With PBEsol, we obtain for the (110) surface of MnFeGa [I4mm] (5.5 Å film) (remark: doubtful: the cells may be in different spin or electronic states, so their differences needn't come from the stated change) a net magnetization of 0.63 Bohr magnetons per atom.